Computed values

compound, space group, method, result
Ba2Zn3GaSn4, P-4m2, r2SCAN meta-GGA, elastic constant (C11) 65.7 GPa; elastic constant (C12) 48.1 GPa; elastic constant (C13) 33.2 GPa; elastic constant (C33) 84.8 GPa; elastic constant (C44) 38.9 GPa; elastic constant (C66) 29.0 GPa
Zr5Ru4Pt, P4/mmm, r2SCAN meta-GGA, absorption of a small sphere in water (400 to 700 nm) 12 μm²/μm³; absorption of a small sphere in water (700 to 1350 nm) 5.4 μm²/μm³
RuIr4Ga5, P4/mmm, r2SCAN meta-GGA, absorption of a small sphere in water (400 to 700 nm) 15 μm²/μm³; absorption of a small sphere in water (700 to 1350 nm) 7.0 μm²/μm³
Ru2ZrSi, Cmcm, r2SCAN meta-GGA, "electrons per atom (filled shells, Ru 4d) 7.4; band centre from the Fermi level (filled shells, Ru 4d) -2.72 eV; electrons per atom (filled shells, Zr 4d) 2.9; band centre from the Fermi level (filled shells, Zr 4d) -2.69 eV; electrons per atom (filled shells, Si 3p) 2.7; band centre from the Fermi level (filled shells, Si 3p) -4.26 eV"
Cs3Pu(PO4)2, C2/m, r2SCAN+U, calculated least direct gap 2.10 eV; calculated band gap with spin-orbit coupling 1.97 eV
GaGeBr, Cmcm, r2SCAN+rVV10, gap slope with pressure 45.0 meV/GPa; calculated gap slope with log volume -1.04 eV; calculated least direct gap slope with log volume -1.04 eV; hydrostatic bulk modulus 23.0 GPa
FrCo(SO4)2, P-1, r2SCAN+U, nearest neighbours (S–O) 1.46 Å; nearest neighbours (Co–O) 1.92 Å; nearest neighbours (Fr–O) 3.15 Å
Pb2CuPaS5, Cmc2_1, r2SCAN meta-GGA, nearest neighbours (Cu–S) 2.29 Å; nearest neighbours (Pa–S) 2.61 Å; nearest neighbours (Pb–S) 2.83 Å